Calculated properties

r²SCANh gives W<sub>7</sub>ZrCa<sub>23</sub>PoO<sub>48</sub> in #2 a ρ<sub>calc</sub> of 5.27 g/cm³ and a decomposition energy (negative if stable) of 31 meV/atom.
r²SCAN+rVV10 gives pyrite-type MgSe<sub>2</sub> a ρ<sub>calc</sub> of 4.53 g/cm³, a decomposition energy (negative if stable) of -22 meV/atom and a cohesive energy of 3.41 eV/atom.
r²SCAN+rVV10 gives CdCu<sub>2</sub>SiS<sub>4</sub> in #7 a ρ<sub>calc</sub> of 4.34 g/cm³, a decomposition energy (negative if stable) of 13 meV/atom and a cohesive energy of 3.96 eV/atom. As measured, CdCu2SiS4 (wurtz-stannite, Pmn21) has a density of 4.258 g/cm³ (300 K, X-ray).
r²SCAN+rVV10 gives defect chalcopyrite In<sub>2</sub>HgSe<sub>4</sub> a ρ<sub>calc</sub> of 6.20 g/cm³, a decomposition energy (negative if stable) of -22 meV/atom and a cohesive energy of 2.98 eV/atom. Measurements on it find a density of 6.26 g/cm³ (tetragonal).
DFT-r2SCAN predicts that TaZrN<sub>3</sub> in #185 has a ρ<sub>calc</sub> of 8.39 g/cm³, a cohesive energy of 7.02 eV/atom and a density of states at the Fermi energy of 0.184 per eV per atom.
r²SCAN+rVV10 predicts that Ta<sub>3</sub>Se<sub>7</sub> in #59 has a ρ<sub>calc</sub> of 8.17 g/cm³, a decomposition energy (negative if stable) of 43 meV/atom, a cohesive energy of 5.22 eV/atom and a density of states at the Fermi energy of 0.29 per eV per atom.
DFT-r2SCAN predicts that Zr<sub>5</sub>Ge<sub>4</sub> in #83 has a ρ<sub>calc</sub> of 6.57 g/cm³, a cohesive energy of 5.59 eV/atom and a density of states at the Fermi energy of 0.423 per eV per atom.
PBE0 gives GdAl23Ge6O48 in Pm, monoclinic a ρ<sub>calc</sub> of 4.24 g/cm³ and a decomposition energy (negative if stable) of 34 meV/atom.
DFT-r2SCAN predicts that Al<sub>2</sub>In<sub>2</sub>PtPd<sub>7</sub> in #6 has a ρ<sub>calc</sub> of 10.89 g/cm³, a decomposition energy (negative if stable) of 37 meV/atom, a cohesive energy of 4.54 eV/atom and a density of states at the Fermi energy of 0.42 per eV per atom.
DFT-r2SCAN predicts that GaZnCo in #129 has a ρ<sub>calc</sub> of 8.47 g/cm³, a cohesive energy of 3.04 eV/atom and a density of states at the Fermi energy of 0.394 per eV per atom.
DFT-r2SCAN predicts that SnMn<sub>8</sub>C<sub>4</sub> in #87 has a ρ<sub>calc</sub> of 6.84 g/cm³, a decomposition energy (negative if stable) of 44 meV/atom, a cohesive energy of 4.62 eV/atom and a density of states at the Fermi energy of 0.33 per eV per atom.
DFT-r2SCAN predicts that In<sub>2</sub>ScO<sub>2</sub> in #166 has a ρ<sub>calc</sub> of 6.12 g/cm³, a decomposition energy (negative if stable) of 208 meV/atom, a cohesive energy of 4.93 eV/atom and a density of states at the Fermi energy of 0.15 per eV per atom.
DFT-r2SCAN predicts that GdO<sub>2</sub>H in #11 has a ρ<sub>calc</sub> of 6.81 g/cm³, a decomposition energy (negative if stable) of -27 meV/atom and a cohesive energy of 5.79 eV/atom.
r²SCAN+rVV10 predicts that In<sub>23</sub>MnAs<sub>8</sub>Se<sub>23</sub>Br in #8 has a ρ<sub>calc</sub> of 5.28 g/cm³, a decomposition energy (negative if stable) of 23 meV/atom and a cohesive energy of 3.30 eV/atom.
r²SCAN+rVV10 gives W<sub>3</sub>KTe<sub>3</sub> in #148 a ρ<sub>calc</sub> of 8.67 g/cm³, a decomposition energy (negative if stable) of 309 meV/atom and a cohesive energy of 4.87 eV/atom.
DFT-r2SCAN predicts that Al<sub>3</sub>Ru<sub>2</sub>Fe in #65 (spin polarisation off) has a ρ<sub>calc</sub> of 7.36 g/cm³, a cohesive energy of 5.16 eV/atom and a density of states at the Fermi energy of 1.045 per eV per atom.
DFT-r2SCAN predicts that AuCu<sub>5</sub>CsP<sub>2</sub> in #156 has a ρ<sub>calc</sub> of 7.47 g/cm³, a decomposition energy (negative if stable) of 128 meV/atom, a cohesive energy of 3.49 eV/atom and a density of states at the Fermi energy of 0.38 per eV per atom.
DFT-r2SCAN predicts that ZnNiPr<sub>2</sub> in #11 has a ρ<sub>calc</sub> of 6.93 g/cm³, a decomposition energy (negative if stable) of 17 meV/atom and a density of states at the Fermi energy of 0.78 per eV per atom.
DFT-r2SCAN gives AlZnON in #155 a ρ<sub>calc</sub> of 3.81 g/cm³, a decomposition energy (negative if stable) of 93 meV/atom and a cohesive energy of 4.78 eV/atom.
r²SCAN+rVV10 gives TcB3O8 in Pna2_1, orthorhombic a ρ<sub>calc</sub> of 2.57 g/cm³ and a cohesive energy of 6.10 eV/atom.
r²SCAN+rVV10 predicts that MnBr2 in P-3m1 has a ρ<sub>calc</sub> of 4.48 g/cm³ and a cohesive energy of 3.35 eV/atom. Measurements on MnBr2 (P-3m1) find a density of 4.385 g/cm³ (298 K, specific gravity 25/4 C) and a cohesive energy of 3.09 eV per atom (heats of formation).
DFT-r2SCAN gives WTi in #221 a ρ<sub>calc</sub> of 12.14 g/cm³, a cohesive energy of 6.19 eV/atom and a density of states at the Fermi energy of 1.713 per eV per atom.
DFT-r2SCAN gives Pb7BiTe8 in Fm-3m a ρ<sub>calc</sub> of 8.01 g/cm³, a decomposition energy (negative if stable) of 45 meV/atom, a cohesive energy of 2.94 eV/atom and a density of states at the Fermi energy of 0.35 per eV per atom.
DFT-r2SCAN gives Be4CdPo3Te2 in Imm2 a ρ<sub>calc</sub> of 6.49 g/cm³, a decomposition energy (negative if stable) of 47 meV/atom and a cohesive energy of 3.00 eV/atom.
r²SCAN+U+rVV10 gives Na3Ni2TaO6 in C2/m a ρ<sub>calc</sub> of 6.03 g/cm³ and a decomposition energy (negative if stable) of 17 meV/atom.
r²SCAN+rVV10 gives Al<sub>3</sub>Co<sub>2</sub>Te<sub>8</sub> in #164 a ρ<sub>calc</sub> of 5.62 g/cm³, a decomposition energy (negative if stable) of 110 meV/atom, a cohesive energy of 3.45 eV/atom and a density of states at the Fermi energy of 0.16 per eV per atom.
DFT-r2SCAN predicts that Al<sub>9</sub>Sc<sub>7</sub>O<sub>24</sub> in #8 has a ρ<sub>calc</sub> of 4.25 g/cm³, a decomposition energy (negative if stable) of 42 meV/atom and a cohesive energy of 6.72 eV/atom.
DFT-r2SCAN gives PbIr<sub>8</sub>ThSr<sub>2</sub>Ge<sub>6</sub>Si<sub>2</sub> in #99 a ρ<sub>calc</sub> of 11.88 g/cm³, a decomposition energy (negative if stable) of 58 meV/atom, a cohesive energy of 5.77 eV/atom and a density of states at the Fermi energy of 0.32 per eV per atom.
DFT-r2SCAN predicts that Sn<sub>3</sub>Ni<sub>5</sub>Li in #63 has a ρ<sub>calc</sub> of 8.81 g/cm³, a decomposition energy (negative if stable) of 115 meV/atom, a cohesive energy of 3.96 eV/atom and a density of states at the Fermi energy of 0.42 per eV per atom.
DFT-r2SCAN gives NiTi2Te4 in C2/m a ρ<sub>calc</sub> of 5.91 g/cm³, a decomposition energy (negative if stable) of 8 meV/atom, a cohesive energy of 4.02 eV/atom and a density of states at the Fermi energy of 0.29 per eV per atom.
DFT-r2SCAN gives LiTaAl2 in P4/mmm a ρ<sub>calc</sub> of 6.56 g/cm³, a cohesive energy of 4.37 eV/atom and a density of states at the Fermi energy of 0.27 per eV per atom.
DFT-r2SCAN predicts that GaRh<sub>3</sub>As in #129 has a ρ<sub>calc</sub> of 10.20 g/cm³, a decomposition energy (negative if stable) of 41 meV/atom, a cohesive energy of 4.96 eV/atom and a density of states at the Fermi energy of 0.27 per eV per atom.